Simulation summary

We ran GLLB-SC on Cl8Hf3Na2 [R3m, rhombohedral] (+4.5% biaxial strain in the (11-20) plane) (remark: doubtful) and found that its hole mass (harmonic mean over directions) is 2.247 m_e.